PdSrSb (No. 187), (11-20) slab, 4.5 Å film / r²SCAN / surface energy: 0.87 J/m2
AlVO3 (No. 11), (100) slab, 4.9 Å film / PET-OMat-S (machine-learned potential) (remark: not the ground state) / surface energy: 1.42 J/m2
CaAlSiH (P3m1), (11-20) surface, 8.2 Å film / PET-MAD-S 1.6 (machine-learned potential) / surface energy: 1.02 J/m2
Co2Rh3Ru3 (No. 166), (11-20) slab, 5.3 Å film / PBEsol / surface energy: 2.95 J/m2